compound, space group, case, functional, remark, result
Si, -, Cr interstitial, r2SCAN, "may be far off, from a poor partition", chromium Bader net charge at a total defect charge of +1 0.77 e; chromium Bader net charge at a total defect charge of 0 0.69 e
Pb₂ZrTiO₆, #160, Cr on the Zr site, r2SCAN, -, chromium Bader net charge at a total defect charge of +2 2.23 e; chromium Bader net charge at a total defect charge of +1 2.15 e; chromium Bader net charge at a total defect charge of 0 2.04 e; chromium Bader net charge at a total defect charge of -1 1.84 e